With r2SCAN, we obtain for cubic Mg8Ir4B (Fd-3m) a N_5d(EF) of Ir in states/(eV·Ir atom) of 0.38 and a N_2p(EF) of B in states/(eV·B atom) of 0.46.
With r2SCAN+rVV10, we obtain for orthorhombic Ba2AlPuS5 (Cmc2_1) an effective mass of electrons of 11.00 m0.
Calculations on orthorhombic Cu5Ag (Cmmm) with r2SCAN yield a mean Bader effective charge QB of Cu of 0.04 e and a mean Bader effective charge QB of Ag of -0.18 e.
Calculations on orthorhombic Cs2RbMnO4 (Imm2) with r2SCAN+U yield a shear modulus of 12.1 GPa, a tensile modulus of 31.3 GPa, a Poisson's coefficient ν of 0.29, a mass density of 4.29 g/cm^3, a hydrostatic bulk modulus of 24.7 GPa and an AU of 0.60.
Calculations on orthorhombic CsEu(BH4)3 (P2_12_12) with r2SCAN yield a number of 5p electrons per cesium atom in filled states of 6.0, a centroid of the occupied Cs 5p PDOS (E_VBM = 0) of -10.05 eV, a number of 5d electrons per europium atom in filled states of 1.0, a centroid of the occupied Eu 5d PDOS (E_VBM = 0) of -6.68 eV, a number of 4f electrons per europium atom in filled states of 7.0 and a centroid of the occupied Eu 4f PDOS (E_VBM = 0) of -0.06 eV.
With r2SCAN, we obtain for NbRuRhGa (F-43m) a number of 4d electrons per niobium atom in filled states of 4.0, a barycentre of the filled part of the Nb 4d band referenced to the Fermi energy of -3.84 eV, a number of 4d electrons per ruthenium atom in filled states of 7.4, a barycentre of the filled part of the Ru 4d band referenced to the Fermi energy of -3.11 eV, a number of 4d electrons per rhodium atom in filled states of 8.2 and a barycentre of the filled part of the Rh 4d band referenced to the Fermi energy of -3.73 eV.
With r2SCAN+rVV10, we obtain for triclinic C20H32Cl2CuN4O12 (P-1) a number of 2p electrons per carbon atom in filled states of 2.6, a centroid of the occupied C 2p PDOS (E_VBM = 0) of -5.44 eV, a number of 2p electrons per oxygen atom in filled states of 4.9, a centroid of the occupied O 2p PDOS (E_VBM = 0) of -4.41 eV, a number of 3p electrons per chlorine atom in filled states of 5.7 and a centroid of the occupied Cl 3p PDOS (E_VBM = 0) of -1.82 eV.
With r2SCAN, we obtain for Hf5ZrIn6 (Cmmm) an enthalpy of formation of -0.29 eV per atom.
With r2SCAN, we obtain for Cu3Ga2 (C2/m) a volume per atom of 12.8 Å^3/atom.
Calculations on La6RuGa2 (P-62m) with r2SCAN yield a number of 4s electrons per gallium atom in filled states of 1.2, a barycentre of the filled part of the Ga 4s band referenced to the Fermi energy of -5.65 eV, a number of 4p electrons per gallium atom in filled states of 2.2 and a barycentre of the filled part of the Ga 4p band referenced to the Fermi energy of -1.05 eV.
With r2SCAN, we obtain for orthorhombic Ni3CuGe (Cmcm) a bare plasma frequency ωpl of 4.99 eV, a √⟨v_F²⟩ of 4.66 ×10⁵ m/s, a resistivity–mean free path product (ρλ) of 9.85 ×10⁻¹⁶ Ω m², a plasma frequency along the direction where it is lowest of 4.39 eV, a ħω_p (max) of 5.57 eV and a ρ × λ (best axis) of 8.81 ×10⁻¹⁶ Ω m².
Calculations on YWN2 (Pnma) with r2SCAN yield an interband imaginary permittivity ε″ at 0.5 eV of 14, an interband imaginary permittivity ε″ at 0.75 eV of 11, an interband imaginary permittivity ε″ at 1 eV of 10, an interband imaginary permittivity ε″ at 1.25 eV of 11, an interband imaginary permittivity ε″ at 1.5 eV of 12 and an interband imaginary permittivity ε″ at 2 eV of 8.8.